- Hf3Zn3N (hafnium zinc nitride) (space group Fd-3m), gallium replacing zinc (12-fold site), 1 in 12: vdW-DF-cx (remark: doubtful: it includes the strain energy of another functional's geometry) substitution energy -0.23 eV
- Si2C (space group P2/m), neutral vacant carbon site (next to 1 C), 24-atom cell, Si-rich: r²SCAN formation energy 3.23 eV
- Pd-Ag compound Pd4Ag3 (space group C2/m): GGA-PBEsol calculated band gap 0.00 eV
- ZrRuI6 (space group P31m), neutral Zr-on-I antisite (site 2 of 2), 24-atom cell, from the pure elements: r²SCAN (remark: doubtful: it includes the strain energy of another functional's geometry) formation energy 2.81 eV